crystal; symmetry; theory; optical absorption per unit volume of a small spherical particle in water between 400 and 700 nm [μm²/μm³]; optical absorption per unit volume of a small spherical particle in water between 700 and 1350 nm [μm²/μm³]
Rh2ZrAl; Fm-3m; DFT (r2SCAN); 10; 6.4
La2AgZn4Al3; No. 115; DFT (r2SCAN); 17; 5.9
Mg4Zn2In5; No. 10; DFT (r2SCAN); 7.0; 1.0
CaCuSi2; No. 63; DFT (r2SCAN); 15; 8.0